Calculated properties

We ran PET-OMat-S (machine-learned potential) on ScBi2AlO6 (R3, #146) and found that its compression modulus is 112 GPa. When Mg2CdZn2O5 (R3m, #160) (R3m ordering, 30% unlike pairs) is calculated with SevenNet-l3i5 (machine-learned potential), the compression modulus is 115 GPa.